Computed values

gaseous SnMe3(CF3), name: trimethyl(trifluoromethyl)tin / PBE0-D3(BJ)//ωB97X-D3(BJ) (remark: not checked against measurements; the ion is at best metastable; a dipole-bound anion wouldn't show in this basis) / AEA -0.09 eV
gaseous CHClCCl / ωB97M-V//ωB97X-D3(BJ) (remark: not checked against measurements) / adiabatic EA with the anion optimized to a complex of weakly interacting fragments 2.97 eV
gaseous Fe(C4H6)(CO), name: (butadiene)(carbonyl)iron / PBE0-D3(BJ)//ωB97X-D3(BJ) (remark: not checked against measurements; the double hybrid and the other functionals disagree) / AEA 0.89 eV
gaseous ZrCp2Me, name: bis(cyclopentadienyl)(methyl)zirconium / PBE0-D3(BJ)//ωB97X-D3(BJ) (remark: not checked against measurements; a ground state's spin is unsure) / AEA 0.15 eV / E(neutral) − E(anion) at the anion's equilibrium geometry 0.18 eV
gaseous AlH2Et, name: ethyldihydridoaluminium / r2SCAN-D4//ωB97X-D3(BJ) (remark: not checked against measurements) / AEA 0.40 eV / E(neutral) − E(anion) at the anion's equilibrium geometry 1.03 eV
gaseous AlH2(OH), name: dihydrido(hydroxo)aluminium / B2GP-PLYP-D3(BJ)//ωB97X-D3(BJ) (remark: not checked against measurements; the ion is at best metastable) / AEA -0.02 eV / E(neutral) − E(anion) at the anion's equilibrium geometry 0.74 eV
gaseous WOCl3(OH2), name: aquatrichlorooxotungsten / ωB97M-V//ωB97X-D3(BJ) (remark: not checked against measurements; a ground state's spin is unsure) / AEA 1.98 eV
gaseous AlH2(NEtMe), name: (ethylmethylamido)dihydridoaluminium / B2GP-PLYP-D3(BJ)//ωB97X-D3(BJ) (remark: not checked against measurements; the ion is at best metastable) / AEA -0.13 eV / E(neutral) − E(anion) at the anion's equilibrium geometry 0.53 eV
gaseous SbH2(SiMe3), name: dihydrido(trimethylsilyl)antimony / PBE0-D3(BJ)//ωB97X-D3(BJ) (remark: not checked against measurements; the ion is at best metastable) / AEA -0.42 eV / E(neutral) − E(anion) at the anion's equilibrium geometry 0.94 eV
gaseous SnCpCl2, name: dichloro(cyclopentadienyl)tin / ωB97M-V//ωB97X-D3(BJ) (remark: not checked against measurements) / adiabatic electron affinity EA_ad (anion undergoes rearrangement) 3.76 eV
gaseous SiF3(NMe3), name: trifluoro(trimethylamine)silicon / ωB97M-V//ωB97X-D3(BJ) (remark: not checked against measurements) / adiabatic EA with the anion optimized to a complex of weakly interacting fragments 2.04 eV
gaseous In(C5Me5)Me, name: methyl(pentamethylcyclopentadienyl)indium / r2SCAN-D4//ωB97X-D3(BJ) (remark: not checked against measurements; a structure keeps a stray imaginary mode) / adiabatic electron affinity EA_ad (anion undergoes rearrangement) 1.53 eV / vertical detachment energy (VDE) of the structurally rearranged anion 2.08 eV
gaseous NiO, name: nickel monoxide / ωB97M-V//ωB97X-D3(BJ) (remark: not checked against measurements; a ground state's spin is unsure) / AEA 1.38 eV / E(neutral) − E(anion) at the anion's equilibrium geometry 1.43 eV
gaseous TaI, name: tantalum monoiodide / ωB97M-V//ωB97X-D3(BJ) (remark: not checked against measurements; includes a large, rough spin-orbit shift; a ground state's spin is unsure) / AEA 1.93 eV
gaseous 1-C4F8, name: octafluoro-1-butene / PBE0-D3(BJ)//ωB97X-D3(BJ) (remark: this method's mean absolute error is over its lab check's limit) / AEA 0.41 eV
gaseous SnH3(OMe), name: trihydrido(methoxo)tin / r2SCAN-D4//ωB97X-D3(BJ) (remark: not checked against measurements; the ion is at best metastable) / AEA 0.19 eV / E(neutral) − E(anion) at the anion's equilibrium geometry 1.61 eV
gaseous TaCl3(OSiMe3), name: trichloro(trimethylsiloxo)tantalum / ωB97M-V//ωB97X-D3(BJ) (remark: not checked against measurements; spin-contaminated) / AEA 1.71 eV
gaseous InCl3(CO), name: carbonyltrichloroindium / r2SCAN-D4//ωB97X-D3(BJ) (remark: not checked against measurements; the ion is at best metastable) / AEA 2.31 eV / E(neutral) − E(anion) at the anion's equilibrium geometry 3.23 eV
gaseous AlCpMe2, name: (cyclopentadienyl)dimethylaluminium / B2GP-PLYP-D3(BJ)//ωB97X-D3(BJ) (remark: not checked against measurements; the ion is at best metastable) / adiabatic electron affinity EA_ad (anion undergoes rearrangement) 0.02 eV / vertical detachment energy (VDE) of the structurally rearranged anion 1.05 eV
gaseous ScCl(OEt), name: chloro(ethoxo)scandium / ωB97M-V//ωB97X-D3(BJ) (remark: not checked against measurements) / AEA 1.01 eV
gaseous LuI, name: lutetium monoiodide / PBE0-D3(BJ)//ωB97X-D3(BJ) (remark: not checked against measurements; includes a large, rough spin-orbit shift; more diffuse functions might bind the anion more) / AEA 0.56 eV
gaseous Hf(MeCp)(NMe2)2, name: bis(dimethylamido)(methylcyclopentadienyl)hafnium / PBE0-D3(BJ)//ωB97X-D3(BJ) (remark: not checked against measurements; more diffuse functions might bind the anion more) / AEA 0.03 eV / E(neutral) − E(anion) at the anion's equilibrium geometry 0.10 eV
gaseous SiMe(OtBu), name: (tert-butoxo)(methyl)silicon / ωB97M-V//ωB97X-D3(BJ) (remark: not checked against measurements; the ion is at best metastable) / AEA -0.03 eV
gaseous TaBr, name: tantalum monobromide / CCSD(T)//ωB97X-D3(BJ) (remark: not checked against measurements; a ground state's spin is unsure) / AEA 1.31 eV
gaseous BCl2(NMe2), name: dichloro(dimethylamino)borane / B2GP-PLYP-D3(BJ)//ωB97X-D3(BJ) (remark: not checked against measurements; the ion is at best metastable; a dipole-bound anion wouldn't show in this basis) / AEA -0.67 eV
gaseous ZrCp(OH)3, name: (cyclopentadienyl)trihydroxozirconium / PBE0-D3(BJ)//ωB97X-D3(BJ) (remark: not checked against measurements; the ion is at best metastable) / AEA -0.45 eV / E(neutral) − E(anion) at the anion's equilibrium geometry 0.83 eV
gaseous TaCl4(SMe2), name: tetrachloro(dimethyl sulfide)tantalum / ωB97M-V//ωB97X-D3(BJ) (remark: not checked against measurements) / AEA 1.77 eV
gaseous SeO2Cl2, name: dichlorodioxoselenium / ωB97M-V//ωB97X-D3(BJ) / AEA 3.60 eV
gaseous Al(O2CH), name: (formato)aluminium / B2GP-PLYP-D3(BJ)//ωB97X-D3(BJ) (remark: not checked against measurements; the ion is at best metastable) / adiabatic electron affinity EA_ad (anion undergoes rearrangement) 0.11 eV / vertical detachment energy (VDE) of the structurally rearranged anion 0.47 eV
gaseous VI, name: vanadium monoiodide / CCSD(T)//ωB97X-D3(BJ) (remark: not checked against measurements; a ground state's spin is unsure) / AEA 1.38 eV
gaseous CHF2CF2CHF2, name: 1,1,2,2,3,3-hexafluoropropane / B2GP-PLYP-D3(BJ)//ωB97X-D3(BJ) (remark: not checked against measurements; the ion is at best metastable) / adiabatic EA with the anion optimized to a complex of weakly interacting fragments 0.01 eV
gaseous CH2CHCH2CH2 / ωB97M-V//ωB97X-D3(BJ) (remark: not checked against measurements) / AEA 0.13 eV